{"compound": "H₃PO₄ attack on Si(OH)₃-OH in water with cleavage of the Si-O bond", "system": "4 further explicit waters, etchant at 1 mol/L, an alternative to the lowest path found, associative path", "method": "PBE0-D3(BJ)/SMD//B3LYP-D4", "remark": "this method missed its lab check", "effective activation Gibbs energy at 25 °C (maximum rise above the lowest preceding minimum, reactants included) [kJ mol⁻¹]": 67.5}
{"compound": "bond-breaking attack by aqueous H₂O₂, whose O–O bond stays intact, on the Zr–O bond of the Zr-silicate model cluster Zr(OSiH₃)₂(OH)–OSiH₃", "system": "3 further explicit waters, etchant at 1 mol/L, a path on which the metal first binds the new group", "method": "LC-ωPBE-D3(BJ)/SMD//B3LYP-D4", "remark": "this method missed its lab check; the metal has fewer neighbors than in many solids, so may react far more easily than its film; the metal may hold too few waters; ωB97M-V's barriers on metals are below measured ones; forms with a further bridge, which can be much lower, were left out", "effective activation Gibbs energy at 25 °C (maximum rise above the lowest preceding minimum, reactants included) [kJ mol⁻¹]": 36.3, "log10 of the per-bond transition state theory rate in s⁻¹ at 25 °C in 1 M etchant": 6.4}
{"compound": "cleavage of the Al–As bond by HF in water for the Al(OH)₂(H₂O)-AsH₂ cluster model of AlAs", "system": "3 further explicit waters, etchant at 1 mol/L, an alternative to the lowest path found, direct path with no adduct", "method": "ωB97M-V/SMD//B3LYP-D4", "remark": "this method missed its lab check; the metal has fewer neighbors than in many solids, so may react far more easily than its film; the metal may hold too few waters; ωB97M-V's barriers on metals are below measured ones", "effective activation Gibbs energy at 25 °C (maximum rise above the lowest preceding minimum, reactants included) [kJ mol⁻¹]": 45.8}
{"compound": "cleavage of the V–O bond by HF in water for the VO(OH)₂-OVO(OH)₂ cluster model of V₂O₅", "system": "3 further explicit waters, etchant at 1 mol/L, a path on which the metal first binds the new group", "method": "ωB97M-V/SMD//B3LYP-D4", "remark": "this method missed its lab check; the metal has fewer neighbors than in many solids, so may react far more easily than its film; the metal may hold too few waters; ωB97M-V's barriers on metals are below measured ones; forms with a further bridge, which can be much lower, were left out", "effective activation Gibbs energy at 25 °C (maximum rise above the lowest preceding minimum, reactants included) [kJ mol⁻¹]": 43.8, "log10 of the per-bond transition state theory rate in s⁻¹ at 25 °C in 1 M etchant": 5.1}
{"compound": "Si–N bond cleavage by aqueous HF₂⁻ in the silicon nitride cluster model SiF₃-N(SiH₃)₂", "system": "4 further explicit waters, etchant at 1 mol/L, associative path", "method": "ωB97M-V/SMD//B3LYP-D4", "remark": "this method missed its lab check; ωB97M-V's Si-N barriers are far below those from measured etch rates", "effective activation Gibbs energy at 25 °C (maximum rise above the lowest preceding minimum, reactants included) [kJ mol⁻¹]": 28.8, "log10 of the per-bond transition state theory rate in s⁻¹ at 25 °C in 1 M etchant": 7.8}
{"compound": "Si–Si bond cleavage in the silicon cluster model SiF₃-SiH₃ by HF and H₃O⁺ in aqueous solution", "system": "3 further explicit waters, etchant at 1 mol/L, its parts already together, associative path", "method": "LC-ωPBE-D3(BJ)/SMD//B3LYP-D4", "remark": "this method missed its lab check", "effective activation Gibbs energy at 25 °C (maximum rise above the lowest preceding minimum, reactants included) [kJ mol⁻¹]": 157.6, "log10(k_Eyring/s⁻¹) per bond at 25 °C with 1 mol/L pre-associated etchant": -14.8}
{"compound": "aqueous cleavage of the Si-P bond of Si(OH)3-PH2 (a cluster model of phosphorus-doped silicon) by HF", "system": "3 further explicit waters, etchant at 1 mol/L, an alternative to the lowest path found, direct path with no adduct", "method": "ωB97M-V/C-PCM//B3LYP-D4", "remark": "this method missed its lab check", "effective activation Gibbs energy at 25 °C (maximum rise above the lowest preceding minimum, reactants included) [kJ mol⁻¹]": 81.0}
{"compound": "H₃PO₄-mediated Si–N bond scission by water at the SiF₂-NH unit of the SiF₂NH(SiH₂NH)₂ ring (silicon nitride cluster model, aqueous phase)", "system": "3 further explicit waters, etchant at 1 mol/L, an alternative to the lowest path found, associative path", "method": "LC-ωPBE-D3(BJ)/SMD//B3LYP-D4", "remark": "this method missed its lab check; the vibrations don't confirm a saddle; ωB97M-V's Si-N barriers are far below those from measured etch rates", "effective activation Gibbs energy at 25 °C (maximum rise above the lowest preceding minimum, reactants included) [kJ mol⁻¹]": 80.2}
{"compound": "Si-O bond cleavage in SiF₃-OSi(OH)₃ by H2O(aq) aided by AcOH, with SiF₃-OSi(OH)₃ as a model cluster for SiO₂", "system": "3 further explicit waters, etchant at 1 mol/L, an alternative to the lowest path found, associative path", "method": "PBE0-D3(BJ)/SMD//B3LYP-D4", "remark": "this method missed its lab check", "effective activation Gibbs energy at 25 °C (maximum rise above the lowest preceding minimum, reactants included) [kJ mol⁻¹]": 32.7}
{"compound": "aqueous H₂O₂/F⁻ oxidation of the Si-Ge bond in a SiH₃-GeH₃ cluster representing SiGe", "system": "3 further explicit waters, etchant at 1 mol/L, its parts already together, multistep oxidation", "method": "r2SCAN-D4/SMD//B3LYP-D4", "remark": "this method missed its lab check; ωB97M-V's barriers for Ge and SiGe are far above those from measured etch rates", "effective activation Gibbs energy at 25 °C (maximum rise above the lowest preceding minimum, reactants included) [kJ mol⁻¹]": 64.9, "log10(k_Eyring/s⁻¹) per bond at 25 °C with 1 mol/L pre-associated etchant": 1.4}
{"compound": "Ge–Ge bond cleavage in GeH(GeH₃)(OH)-GeH₃ (Ge cluster model) by H2O, assisted by H₃PO₄, in aqueous solution", "system": "3 further explicit waters, etchant at 1 mol/L, direct path with no adduct", "method": "PBE0-D3(BJ)/SMD//B3LYP-D4", "remark": "this method missed its lab check; ωB97M-V's barriers for Ge and SiGe are far above those from measured etch rates", "effective activation Gibbs energy at 25 °C (maximum rise above the lowest preceding minimum, reactants included) [kJ mol⁻¹]": 145.8, "log10 of the per-bond transition state theory rate in s⁻¹ at 25 °C in 1 M etchant": -12.8}
{"compound": "hydrolysis of Si(CH₂CH₂CF₃)(CH₃)₂-OSiH₃ at the Si-O bond by H2O in water (cluster model of a silylated oxide or low-k film)", "system": "3 further explicit waters, in pure water, an alternative to the lowest path found, direct path with no adduct", "method": "LC-ωPBE-D3(BJ)/SMD//B3LYP-D4", "remark": "this method missed its lab check", "effective activation Gibbs energy at 25 °C (maximum rise above the lowest preceding minimum, reactants included) [kJ mol⁻¹]": 148.0}
{"compound": "Si–N bond cleavage in water of the SiON model cluster Si(OSiH₃)₂(NH₂)–NHSiH₃ by OH⁻ accompanied by N(CH₃)₄⁺", "system": "3 further explicit waters, etchant at 1 mol/L, its parts already together, an alternative to the lowest path found, associative path", "method": "ωB97M-V/C-PCM//B3LYP-D4", "remark": "this method missed its lab check; ωB97M-V's Si-N barriers are far below those from measured etch rates", "effective activation Gibbs energy at 25 °C (maximum rise above the lowest preceding minimum, reactants included) [kJ mol⁻¹]": 64.4}
{"compound": "F⁻-mediated splitting of ScCl₂(H₂O)-NHSc(OH)₂(H₂O) (ScN model cluster) at its Sc–N bond under aqueous conditions", "system": "3 further explicit waters, etchant at 1 mol/L, a path on which the metal first binds the new group", "method": "ωB97M-V/C-PCM//B3LYP-D4", "remark": "this method missed its lab check; the metal has fewer neighbors than in many solids, so may react far more easily than its film; the metal may hold too few waters; ωB97M-V's barriers on metals are below measured ones; forms with a further bridge, which can be much lower, were left out", "effective activation Gibbs energy at 25 °C (maximum rise above the lowest preceding minimum, reactants included) [kJ mol⁻¹]": 75.5, "log10 of the per-bond transition state theory rate in s⁻¹ at 25 °C in 1 M etchant": -0.4}
{"compound": "Si–N scission by OH⁻(aq) at SiF₂-NH in cyclo-SiF₂NH(SiH₂NH)₃ (Si3N4 cluster model)", "system": "3 further explicit waters, etchant at 1 mol/L, associative path", "method": "LC-ωPBE-D3(BJ)/SMD//B3LYP-D4", "remark": "this method missed its lab check; ωB97M-V's Si-N barriers are far below those from measured etch rates", "effective activation Gibbs energy at 25 °C (maximum rise above the lowest preceding minimum, reactants included) [kJ mol⁻¹]": 58.4, "log10 of the per-bond transition state theory rate in s⁻¹ at 25 °C in 1 M etchant": 2.6}
{"compound": "cleavage of the Hf–O bond by H₃PO₄ in water for the Hf(OH)₃-OHf(OH)₃ cluster model of HfO₂", "system": "4 further explicit waters, etchant at 1 mol/L, a path on which the metal first binds the new group", "method": "r2SCAN-D4/SMD//B3LYP-D4", "remark": "this method missed its lab check; the metal has fewer neighbors than in many solids, so may react far more easily than its film; the metal may hold too few waters; ωB97M-V's barriers on metals are below measured ones; forms with a further bridge, which can be much lower, were left out", "effective activation Gibbs energy at 25 °C (maximum rise above the lowest preceding minimum, reactants included) [kJ mol⁻¹]": 48.0, "log10 of the per-bond transition state theory rate in s⁻¹ at 25 °C in 1 M etchant": 4.4}
{"compound": "the aqueous oxidation of the Ga-As bond of Ga(OH)2(H2O)-AsH2 (a cluster model of GaAs) by H2O2", "system": "3 further explicit waters, etchant at 1 mol/L, an alternative to the lowest path found, one-step oxidation", "method": "PBE0-D3(BJ)/SMD//B3LYP-D4", "remark": "this method missed its lab check; the metal has fewer neighbors than in many solids, so may react far more easily than its film; the metal may hold too few waters; ωB97M-V's barriers on metals are below measured ones", "effective activation Gibbs energy at 25 °C (maximum rise above the lowest preceding minimum, reactants included) [kJ mol⁻¹]": 105.7}
{"compound": "the aqueous cleavage of the Mo-O bond of MoO2(OH)-OMoO2OH (a cluster model of MoO3) by HF2⁻", "system": "2 further explicit waters, etchant at 1 mol/L, an alternative to the lowest path found, a path on which the metal first binds the new group", "method": "LC-ωPBE-D3(BJ)/SMD//B3LYP-D4", "remark": "this method missed its lab check; the metal has fewer neighbors than in many solids, so may react far more easily than its film; the metal may hold too few waters; ωB97M-V's barriers on metals are below measured ones; forms with a further bridge, which can be much lower, were left out", "effective activation Gibbs energy at 25 °C (maximum rise above the lowest preceding minimum, reactants included) [kJ mol⁻¹]": 29.1}
{"compound": "aqueous cleavage of the Si-O bond of Si(OSi(OH)3)2(OH)-OSi(OH)3 (a cluster model of SiO2) by water (helped by H3PO4)", "system": "3 further explicit waters, etchant at 1 mol/L, associative path", "method": "ωB97M-V/C-PCM//B3LYP-D4", "remark": "this method missed its lab check", "effective activation Gibbs energy at 25 °C (maximum rise above the lowest preceding minimum, reactants included) [kJ mol⁻¹]": 83.1, "log10 of the per-bond transition state theory rate in s⁻¹ at 25 °C in 1 M etchant": -1.8}
{"compound": "the aqueous cleavage of the Si-O bond of Si(NH2)(OH)2-OSiH3 (a cluster model of silicon oxynitride) by HF with H3PO4", "system": "3 further explicit waters, etchant at 1 mol/L, its parts already together, associative path", "method": "LC-ωPBE-D3(BJ)/SMD//B3LYP-D4", "remark": "this method missed its lab check; probably overstates the barrier, as another protonated group would leave first", "effective activation Gibbs energy at 25 °C (maximum rise above the lowest preceding minimum, reactants and off-path minima included) [kJ mol⁻¹]": 65.9, "log10(k_Eyring/s⁻¹) per bond at 25 °C with 1 mol/L pre-associated etchant": 1.3}
{"compound": "aqueous Si-O scission with the H₃PO₄/H₃O⁺ pair as the etchant (Si(OSiH₃)(OH)₂-OH cluster for SiO₂)", "system": "3 further explicit waters, etchant at 1 mol/L, its parts already together, an alternative to the lowest path found, associative path", "method": "ωB97M-V/SMD//B3LYP-D4", "remark": "this method missed its lab check", "effective activation Gibbs energy at 25 °C (maximum rise above the lowest preceding minimum, reactants included) [kJ mol⁻¹]": 68.7}
{"compound": "aqueous reaction of HF with Si(NH₂)₂(OH)–NHSiH₃ (a molecular model of silicon nitride) to cleave the Si–N linkage", "system": "4 further explicit waters, etchant at 1 mol/L, an alternative to the lowest path found, associative path", "method": "PBE0-D3(BJ)/SMD//B3LYP-D4", "remark": "this method missed its lab check; ωB97M-V's Si-N barriers are far below those from measured etch rates", "effective activation Gibbs energy at 25 °C (maximum rise above the lowest preceding minimum, reactants included) [kJ mol⁻¹]": 49.2}
{"compound": "aqueous-phase scission of the silicon–oxygen bond in Si(OH)₂F-OSiH₃ (a molecular model for SiO₂) by the HF₂⁻ ion", "system": "4 further explicit waters, etchant at 1 mol/L, associative path", "method": "LC-ωPBE-D3(BJ)/SMD//B3LYP-D4", "remark": "this method missed its lab check", "effective activation Gibbs energy at 25 °C (maximum rise above the lowest preceding minimum, reactants included) [kJ mol⁻¹]": 37.2, "log10 of the per-bond transition state theory rate in s⁻¹ at 25 °C in 1 M etchant": 6.3}
{"compound": "the aqueous cleavage of the Si-O bond of SiF-O at a corner of the cube Si8O12, whose other corners bear H (a cluster model of SiO2) by HF2⁻", "system": "3 further explicit waters, etchant at 1 mol/L, associative path", "method": "LC-ωPBE-D3(BJ)/SMD//B3LYP-D4", "remark": "this method missed its lab check", "effective activation Gibbs energy at 25 °C (maximum rise above the lowest preceding minimum, reactants included) [kJ mol⁻¹]": 52.5, "log10 of the per-bond transition state theory rate in s⁻¹ at 25 °C in 1 M etchant": 3.6}